Computed values

r2SCAN meta-GGA run on MgZn2Cl6 (space group C2/m), -1.5% (001) biaxial strain (remark: doubtful) finished: mean electron mass = 0.46 m_e
r2SCAN meta-GGA run on ZrMoSi (space group I4/mmm) finished: elastic constant C33 = 332.5 GPa, elastic constant C44 = 87.51 GPa, Poisson's ratio (Hill average) = 0.371